- C1 Ca2 I2 N2 (C2/m): DFT (LDA) (remark: doubtful: it includes the strain energy of another functional's geometry) E_form -1.5 eV per atom
- ordered MgHf₀.₅Zr₁.₅In₃ (I4mm): optB86b-vdW near-Fermi-level density of states (DOS, window half-width ≈ 0.4 eV) 0.579 states/eV per atom
- Ca6 Se3 Te2 (C2/m): MACE-MPA-0 (machine-learned potential) E_form -1.6 eV per atom
- MgBeGe2P4 (I-4), +2% biaxial strain in the (110) plane: PET-OMAD-S (machine-learned potential) lowest zone-center optical phonon frequency (negative if imaginary) 112.7 cm^-1
- C1 N1 Ru1 W1 (Pmn2₁): DFT-r2SCAN near-Fermi-level density of states (DOS, window half-width ≈ 0.2 eV) 0.413 states/eV per atom
- AlNbO4 (I41md), +0.75% shear strain between [001] and [100]: DFT-HSE06 (remark: without LO-TO splitting) maximum zone-center phonon frequency (no LO-TO splitting) 881 cm^-1
- Hf2MoPt (P4/mmm): DFT-PBEsol average volume per atom 18 A^3/atom
- F2 Nb1 S2 (P1̄): TASK conduction-band effective mass 2.77 m0
- ordered NaMg₀.₅Hg₀.₅F₃ (R3): DFT-PBEsol (remark: doubtful) mh* (harmonic average over directions) 4.736 m0
- Ga1 Hf1 Rh1 Ru1 (F4̄3m): DFT-PBEsol average volume per atom 15 A^3/atom
- Cu4 Ni1 Ta1 (F4̄3m): PBEsol+DMFT largest paramagnetic-state d-shell local moment at long times 0.055 μB, max. instantaneous d moment 1.020 μB, quasiparticle mass enhancement factor m*/mb 1.089
- Au1 C2 Sn1 Ti4 (P6̄m2), on the lattice of V4AuSnC2: DFT-r2SCAN (remark: doubtful) EPC constant λ 0.804